With PBEsol, we obtain for Mg2O8SrTa2 [R3m] a volume per atom of 13.7 Å³/atom. With G0W0+BSE, we obtain for BGaN2 [P3m1] (-1% biaxial strain parallel to (0001)) a refractive index at 589 nm including excitonic effects of 2.369.